First-principles data

With r²SCAN+U, we obtain for Bi25TiO39 [P1] a states at the Fermi level per eV per atom of its element (Bi 6s) of 0.015, a states at the Fermi level per eV per atom of its element (Bi 6p) of 0.21, a states at the Fermi level per eV per atom of its element (Ti 3d) of 0.042 and a states at the Fermi level per eV per atom of its element (O 2p) of 0.030.

With r2SCAN, we obtain for Mg2RhAg [P4/mmm] a states at the Fermi level per eV per atom of its element (Rh 4d) of 0.46 and a states at the Fermi level per eV per atom of its element (Ag 4d) of 0.045.

With r2SCAN, we obtain for Ca3AuZn2 [P4/mmm] a states at the Fermi level per eV per atom of its element (Ca 3d) of 0.63, a states at the Fermi level per eV per atom of its element (Au 5d) of 0.045 and a states at the Fermi level per eV per atom of its element (Zn 3d) of 0.006.

Calculations on PdPt2Se4 [Fd-3m] with r2SCAN yield a states at the Fermi level per eV per atom of its element (Pd 4d) of 0.30, a states at the Fermi level per eV per atom of its element (Pt 5d) of 0.091 and a states at the Fermi level per eV per atom of its element (Se 4p) of 0.16.

Calculations on Rb2UPuSe6 [Fm-3m] with r²SCAN+rVV10 yield a states at the Fermi level per eV per atom of its element (U 6d) of 0.016, a states at the Fermi level per eV per atom of its element (U 5f) of 0.53, a states at the Fermi level per eV per atom of its element (Pu 6d) of 0.011, a states at the Fermi level per eV per atom of its element (Pu 5f) of 1.90 and a states at the Fermi level per eV per atom of its element (Se 4p) of 0.10.

Calculations on Sr2Pt4Sn3Ge [P-4m2] with r2SCAN yield a states at the Fermi level per eV per atom of its element (Sr 4d) of 0.39, a states at the Fermi level per eV per atom of its element (Pt 5d) of 0.28, a states at the Fermi level per eV per atom of its element (Sn 5s) of 0.053, a states at the Fermi level per eV per atom of its element (Sn 5p) of 0.46, a states at the Fermi level per eV per atom of its element (Ge 4s) of 0.060 and a states at the Fermi level per eV per atom of its element (Ge 4p) of 0.38.

Calculations on Fe10Al6B [P-31m] with r2SCAN yield a states at the Fermi level per eV per atom of its element (Fe 3d) of 0.73, a states at the Fermi level per eV per atom of its element (Al 3p) of 0.17 and a states at the Fermi level per eV per atom of its element (B 2p) of 0.23.

With r2SCAN, we obtain for VWRu2 [P4/mmm] a states at the Fermi level per eV per atom of its element (V 3d) of 0.76, a states at the Fermi level per eV per atom of its element (W 5d) of 0.45 and a states at the Fermi level per eV per atom of its element (Ru 4d) of 0.45.

With r2SCAN, we obtain for Sr3Cu4Zn2 [C2/m] a states at the Fermi level per eV per atom of its element (Sr 4d) of 0.76, a states at the Fermi level per eV per atom of its element (Cu 3d) of 0.082 and a states at the Fermi level per eV per atom of its element (Zn 3d) of 0.008.

With r2SCAN, we obtain for CoIr4Ga3 [I4/mmm] a states at the Fermi level per eV per atom of its element (Co 3d) of 0.28, a states at the Fermi level per eV per atom of its element (Ir 5d) of 0.20, a states at the Fermi level per eV per atom of its element (Ga 4s) of 0.008 and a states at the Fermi level per eV per atom of its element (Ga 4p) of 0.058.

Calculations on NbV2Si6 [C222] with r2SCAN yield a states at the Fermi level per eV per atom of its element (Nb 4d) of 0.83, a states at the Fermi level per eV per atom of its element (V 3d) of 1.34 and a states at the Fermi level per eV per atom of its element (Si 3p) of 0.11.

Calculations on YTi2O5 [Pmmn] with r²SCAN+U yield a states at the Fermi level per eV per atom of its element (Y 4d) of 0.019, a states at the Fermi level per eV per atom of its element (Ti 3d) of 0.91 and a states at the Fermi level per eV per atom of its element (O 2p) of 0.046.

With r2SCAN, we obtain for CaMg8Zn4 [I4/mmm] a states at the Fermi level per eV per atom of its element (Ca 3d) of 0.70 and a states at the Fermi level per eV per atom of its element (Zn 3d) of 0.005.

Calculations on Sr2Ga3 [Fdd2] with r2SCAN yield a states at the Fermi level per eV per atom of its element (Sr 4d) of 0.49, a states at the Fermi level per eV per atom of its element (Ga 4s) of 0.035 and a states at the Fermi level per eV per atom of its element (Ga 4p) of 0.49.

Calculations on Sc4BBr6 [Pbam] with r²SCAN+rVV10 yield a states at the Fermi level per eV per atom of its element (Sc 3d) of 0.80, a states at the Fermi level per eV per atom of its element (B 2p) of 0.043 and a states at the Fermi level per eV per atom of its element (Br 4p) of 0.029.

With r2SCAN, we obtain for SrZrNi2As2 [P63/mmc] a states at the Fermi level per eV per atom of its element (Sr 4d) of 0.23, a states at the Fermi level per eV per atom of its element (Zr 4d) of 0.71, a states at the Fermi level per eV per atom of its element (Ni 3d) of 0.32, a states at the Fermi level per eV per atom of its element (As 4s) of 0.007 and a states at the Fermi level per eV per atom of its element (As 4p) of 0.13.

Calculations on Mg4ZrAu5 [P4/mmm] with r2SCAN yield a states at the Fermi level per eV per atom of its element (Zr 4d) of 0.96 and a states at the Fermi level per eV per atom of its element (Au 5d) of 0.059.

Calculations on TiV4S8 [P6_3/mmc] with r2SCAN yield a states at the Fermi level per eV per atom of its element (Ti 3d) of 1.31, a states at the Fermi level per eV per atom of its element (V 3d) of 0.40 and a states at the Fermi level per eV per atom of its element (S 3p) of 0.045.

With r2SCAN, we obtain for YCo4Al [P-6m2] a states at the Fermi level per eV per atom of its element (Y 4d) of 0.34, a states at the Fermi level per eV per atom of its element (Co 3d) of 0.66 and a states at the Fermi level per eV per atom of its element (Al 3p) of 0.32.

With r2SCAN, we obtain for CrGaAl [P4_2/mmc] a states at the Fermi level per eV per atom of its element (Cr 3d) of 0.84, a states at the Fermi level per eV per atom of its element (Ga 4s) of 0.054, a states at the Fermi level per eV per atom of its element (Ga 4p) of 0.27 and a states at the Fermi level per eV per atom of its element (Al 3p) of 0.21.

Calculations on WCr2 [Fd-3m] with r2SCAN yield a states at the Fermi level per eV per atom of its element (W 5d) of 1.43 and a states at the Fermi level per eV per atom of its element (Cr 3d) of 1.17.

Calculations on Ti4Mo2C3P3 [C2/c] with r2SCAN yield a states at the Fermi level per eV per atom of its element (Ti 3d) of 0.54, a states at the Fermi level per eV per atom of its element (Mo 4d) of 0.62, a states at the Fermi level per eV per atom of its element (C 2p) of 0.066 and a states at the Fermi level per eV per atom of its element (P 3p) of 0.085.

Calculations on Ti4IrIn [C2/m] with r2SCAN yield a states at the Fermi level per eV per atom of its element (Ti 3d) of 0.67, a states at the Fermi level per eV per atom of its element (Ir 5d) of 0.38, a states at the Fermi level per eV per atom of its element (In 5s) of 0.036 and a states at the Fermi level per eV per atom of its element (In 5p) of 0.21.

With r2SCAN, we obtain for YAu8Ga2 [C2/m] a states at the Fermi level per eV per atom of its element (Y 4d) of 0.50, a states at the Fermi level per eV per atom of its element (Au 5d) of 0.072, a states at the Fermi level per eV per atom of its element (Ga 4s) of 0.10 and a states at the Fermi level per eV per atom of its element (Ga 4p) of 0.38.

With r2SCAN, we obtain for BaAg6Sn6 [Immm] a states at the Fermi level per eV per atom of its element (Ba 5d) of 0.37, a states at the Fermi level per eV per atom of its element (Ag 4d) of 0.051, a states at the Fermi level per eV per atom of its element (Sn 5s) of 0.088 and a states at the Fermi level per eV per atom of its element (Sn 5p) of 0.39.

Calculations on Ag2SbAsS4 [Imma] with r2SCAN yield a states at the Fermi level per eV per atom of its element (Ag 4d) of 0.007, a states at the Fermi level per eV per atom of its element (Sb 5s) of 0.013, a states at the Fermi level per eV per atom of its element (Sb 5p) of 0.008, a states at the Fermi level per eV per atom of its element (As 4s) of 0.00, a states at the Fermi level per eV per atom of its element (As 4p) of 0.062 and a states at the Fermi level per eV per atom of its element (S 3p) of 0.017.

Calculations on Dy2Pd2Pb [P4/mbm] with r2SCAN yield a states at the Fermi level per eV per atom of its element (Dy 5d) of 0.70, a states at the Fermi level per eV per atom of its element (Pd 4d) of 0.13, a states at the Fermi level per eV per atom of its element (Pb 6s) of 0.027 and a states at the Fermi level per eV per atom of its element (Pb 6p) of 0.41.

With r2SCAN, we obtain for BaSrCuGeSi2 [Fmmm] a states at the Fermi level per eV per atom of its element (Ba 5d) of 0.16, a states at the Fermi level per eV per atom of its element (Sr 4d) of 0.17, a states at the Fermi level per eV per atom of its element (Cu 3d) of 0.042, a states at the Fermi level per eV per atom of its element (Ge 4s) of 0.005, a states at the Fermi level per eV per atom of its element (Ge 4p) of 0.13 and a states at the Fermi level per eV per atom of its element (Si 3p) of 0.16.

With r2SCAN, we obtain for CoNi5 [P4/mmm] a states at the Fermi level per eV per atom of its element (Co 3d) of 0.90 and a states at the Fermi level per eV per atom of its element (Ni 3d) of 0.97.

With r2SCAN, we obtain for Ca2CoPt3Si4 [P-4m2] a states at the Fermi level per eV per atom of its element (Ca 3d) of 0.35, a states at the Fermi level per eV per atom of its element (Co 3d) of 0.65, a states at the Fermi level per eV per atom of its element (Pt 5d) of 0.21 and a states at the Fermi level per eV per atom of its element (Si 3p) of 0.36.

Calculations on Er2Ni2Al [Immm] with r2SCAN yield a states at the Fermi level per eV per atom of its element (Er 5d) of 0.49, a states at the Fermi level per eV per atom of its element (Ni 3d) of 0.44 and a states at the Fermi level per eV per atom of its element (Al 3p) of 0.60.

With r2SCAN, we obtain for GdCu2Sn2 [P4/nmm] a states at the Fermi level per eV per atom of its element (Gd 5d) of 0.43, a states at the Fermi level per eV per atom of its element (Gd 4f) of 0.067, a states at the Fermi level per eV per atom of its element (Cu 3d) of 0.089, a states at the Fermi level per eV per atom of its element (Sn 5s) of 0.046 and a states at the Fermi level per eV per atom of its element (Sn 5p) of 0.30.